Simulation summary

Formula; System; Theory; Remark; Gibbs free energy of TS2 (Mo–O bond cleavage) relative to the separated reactants at 25 °C [kJ mol⁻¹]
the aqueous cleavage of the Mo-O bond of MoO2(OH)-OMoO2OH (a cluster model of MoO3) by H2SO4; 3 further explicit waters, etchant at 1 mol/L, its parts already together, a path on which the metal first binds the new group; PBE0-D3(BJ)/SMD//B3LYP-D4; "this method missed its lab check; no saddle was found, so a constrained structure stands in for it; in ωB97M-V/SMD it lies below a neighboring minimum, so is no barrier from that side; includes the metal's uptake of water; the metal may hold too few waters; forms with a further bridge, which can be much lower, were left out"; 27.5